Q: What does DFT (r2SCAN) give for rock-salt YO?
A: The formation energy from the elements is -3.0 eV/atom.